| formula | space group | method | remark | formation energy per atom [eV atom⁻¹] |
|---|---|---|---|---|
| RuMo2Si2 | C2/m | r²SCAN | - | -0.26 |
| Al₆N₃As₂P | Cm, no. 8 | PBEsol | - | -0.74 |
| Ga₂B₄N₅Sb | P3m1, no. 156 | rVV10 | - | 0.27 |
| BaRh3Sn2 | P6/mmm | HSE06 | doubtful: it includes the strain energy of another functional's geometry | -0.74 |